{"formula": "Fe₃CoNi₂", "sg": "P4/mmm, no. 123", "case": "+2% biaxial strain in the (001) plane", "xc": "GGA-PBE", "lattice constant a [Å]": 2.568, "lattice constant c [Å]": 10.43, "density [g/cm³]": 8.303, "mean distance to the nearest neighbour [Å]": 2.510, "shortest distance from Ni to its first shell of neighbours [Å]": 2.518, "longest distance from Ni to its first shell of neighbours [Å]": 2.568}
{"formula": "Cs₂LiMnC₆N₆", "sg": "Fm3̄m, no. 225", "xc": "GGA-PBE", "largest spin moment on one atom [μB]": 1.802}